First-principles data

At the GGA-PBEsol level, MnGaGe in P4/nmm (+1.5% shear strain between [110] and [001]) shows a net magnetic moment of 0.57 μB/atom. In the lab, unstrained MnGaGe (Cu2Sb type, P4/nmm) shows a saturation moment per atom of 0.553 μB.